[r2SCAN+rVV10] initially bare (110)-oriented GaAs after a surface uptake of 2.2 × 10¹⁴ HCl/cm², removal of one surface atom as GaCl(g), 1.35 nm² cell (remark: not checked against measurements; an upper bound): lowest removal energy found among the sites, with any ligands supplied by the surface = 3.02 eV